Br6MgPuTl (P-31c) was studied in r2SCAN+U, where its minimum magnesium–bromine bond distance d_min equals 2.69 Å, its minimum plutonium–bromine bond distance d_min equals 2.89 Å and its minimum thallium–bromine bond distance d_min equals 3.33 Å. O7P2Se (Pa-3) was studied in r²SCAN, where its minimum phosphorus–oxygen bond distance d_min equals 1.51 Å and its minimum selenium–oxygen bond distance d_min equals 2.00 Å. Within r²SCAN, Pt2Ag8Au (C2/m) is found to have a distance between nearest platinum atoms of 2.81 Å, a minimum platinum–silver bond distance d_min of 2.82 Å, a distance between nearest silver atoms of 2.84 Å and a minimum silver–gold bond distance d_min of 2.88 Å. Cd2O4Rb2Sr (C2/m) was studied in r²SCAN, where its minimum cadmium–oxygen bond distance d_min equals 2.09 Å, its minimum strontium–oxygen bond distance d_min equals 2.56 Å and its minimum rubidium–oxygen bond distance d_min equals 2.83 Å. Within r²SCAN, CoIr4 (I4/m) is found to have a distance between nearest iridium atoms of 2.66 Å and a minimum cobalt–iridium bond distance d_min of 2.67 Å. Mo6V5W (Immm) was studied in r²SCAN, where its minimum vanadium–molybdenum bond distance d_min equals 2.64 Å and its minimum tungsten–molybdenum bond distance d_min equals 2.68 Å. CsHgSe2Tl (P2/c) was studied in r2SCAN+rVV10, where its minimum mercury–selenium bond distance d_min equals 2.49 Å, its minimum thallium–selenium bond distance d_min equals 2.96 Å and its minimum cesium–selenium bond distance d_min equals 3.60 Å. Rh4Si2Y (Pnma) was studied in r²SCAN, where its minimum rhodium–silicon bond distance d_min equals 2.32 Å and its minimum yttrium–rhodium bond distance d_min equals 2.76 Å. CeH4Pd (Cmcm) was studied in r²SCAN, where its minimum palladium–hydrogen bond distance d_min equals 1.73 Å and its minimum cerium–hydrogen bond distance d_min equals 2.43 Å. SrCu6Ga6 (Immm) was studied in r²SCAN, where its distance between nearest copper atoms equals 2.53 Å, its minimum copper–gallium bond distance d_min equals 2.53 Å, its distance between nearest gallium atoms equals 2.61 Å and its minimum strontium–gallium bond distance d_min equals 3.03 Å. Within r²SCAN, AuF6Mg (R-3) is found to have a minimum magnesium–fluorine bond distance d_min of 1.99 Å and a minimum gold–fluorine bond distance d_min of 2.01 Å. C14H13AgClN5O4 (P21/m) was studied in r2SCAN+rVV10, where its minimum carbon–hydrogen bond distance d_min equals 1.08 Å, its minimum carbon–nitrogen bond distance d_min equals 1.16 Å, its distance between nearest carbon atoms equals 1.38 Å, its minimum oxygen–chlorine bond distance d_min equals 1.44 Å and its minimum silver–nitrogen bond distance d_min equals 2.15 Å. Br8CrFe2 (Cm) was studied in r2SCAN+U+rVV10, where its minimum iron–bromine bond distance d_min equals 2.29 Å and its minimum chromium–bromine bond distance d_min equals 2.48 Å. Within r2SCAN+rVV10, K3LaSe6U2 (C2/m) is found to have a minimum uranium–selenium bond distance d_min of 2.97 Å, a minimum lanthanum–selenium bond distance d_min of 3.02 Å and a minimum potassium–selenium bond distance d_min of 3.28 Å. Ag3O8P2Rh (C2/m) was studied in r²SCAN, where its minimum phosphorus–oxygen bond distance d_min equals 1.52 Å, its minimum rhodium–oxygen bond distance d_min equals 2.04 Å and its minimum silver–oxygen bond distance d_min equals 2.21 Å. Cd(CH4N2S)2(SCN)2·2H2O (P-1) was studied in r2SCAN+rVV10, where its minimum oxygen–hydrogen bond distance d_min equals 0.98 Å, its minimum nitrogen–hydrogen bond distance d_min equals 1.01 Å, its minimum carbon–nitrogen bond distance d_min equals 1.17 Å, its minimum carbon–sulfur bond distance d_min equals 1.63 Å and its minimum cadmium–nitrogen bond distance d_min equals 2.35 Å. Within r²SCAN, Pd9Sc2Zn (P4/mmm) is found to have a distance between nearest palladium atoms of 2.74 Å, a minimum palladium–zinc bond distance d_min of 2.74 Å and a minimum scandium–palladium bond distance d_min of 2.78 Å. Within r²SCAN, AlCo2Tm2 (Immm) is found to have a distance between nearest cobalt atoms of 2.27 Å, a minimum cobalt–aluminum bond distance d_min of 2.54 Å and a minimum thulium–cobalt bond distance d_min of 2.86 Å. Within r2SCAN+rVV10, Cs6S4Zn (P63mc) is found to have a minimum zinc–sulfur bond distance d_min of 2.42 Å and a minimum cesium–sulfur bond distance d_min of 3.37 Å. BHf4Te5 (C2/m) was studied in r2SCAN+rVV10, where its minimum hafnium–boron bond distance d_min equals 2.38 Å and its minimum hafnium–tellurium bond distance d_min equals 2.83 Å. Al4BaCaPd2 (Amm2) was studied in r²SCAN, where its minimum palladium–aluminum bond distance d_min equals 2.53 Å, its minimum calcium–palladium bond distance d_min equals 3.04 Å and its minimum barium–palladium bond distance d_min equals 3.06 Å. Within r2SCAN+U, CuO7S2 (P-1) is found to have a minimum sulfur–oxygen bond distance d_min of 1.43 Å and a minimum copper–oxygen bond distance d_min of 1.95 Å. La2Pt8Sn (Amm2) was studied in r²SCAN, where its minimum platinum–tin bond distance d_min equals 2.47 Å, its distance between nearest platinum atoms equals 2.66 Å and its minimum lanthanum–platinum bond distance d_min equals 3.03 Å. CaCrFeLaO6 (Pc) was studied in r2SCAN+U, where its minimum chromium–oxygen bond distance d_min equals 1.88 Å, its minimum iron–oxygen bond distance d_min equals 1.98 Å, its minimum calcium–oxygen bond distance d_min equals 2.38 Å and its minimum lanthanum–oxygen bond distance d_min equals 2.41 Å.